Computed values

compound  space group  system  method  result
Zr3Ta4C7  P1  neutral C vacancy (site 3 of 7), 42-atom cell  HSE06 hybrid DFT  density of states within about 0.4 eV of the Fermi level 0.204 states/eV per atom
Ir3Ru  P6_3/mmc  Mn-on-Ru substitution, 1-in-6 replacement  r2SCAN+rVV10  density of states within about 0.4 eV of the Fermi level 0.999 states/eV per atom; spin polarisation near the Fermi level 2.34 %; net spin moment of the cell 2.724 μB; largest spin moment on one atom 3.634 μB